Computed values

compound; space group; theory; excess of the least direct gap over the band gap by DD-r2SCANH [eV]
CaMgSn2O6; R3; DD-r2SCANH with spin-orbit coupling; 0.25